Computed values

According to DFT-PBEsol, BaSrRhGe (space group R3m) (-3% biaxial strain in the (0001) plane, other dimensions held) has an electronic DOS in a window of about ±0.2 eV centered on the Fermi energy of 1.069 states/eV per atom, a ΔE vs. the undeformed cell of 18.91 meV per atom and a mean biaxial stress (tension positive) of -3.132 GPa.